Task: estimate the TASK result for the oxygen vacancy with 2 adjacent Hf replaced by 2 Al near the interface between amorphous HfO2 and amorphous In2O3 (a-HfO2 side of interface 1, d = 2.0 Å) (remark: one site in one model; the defect moves or rebonds away from this site; a nearby site is lower; a lower state of another sort isn't counted; includes a wider rearrangement of the stack; involves a charge at which the stack's own anions bond to each other; the same calculation in HSE06 missed its lab check).
Answer: +2/0 CTL referenced to the VBM of amorphous In2O3 0.66 eV